Calculated properties

Ba2N3Nb [#15] | r2SCAN | ΔEf -1.26 eV/atom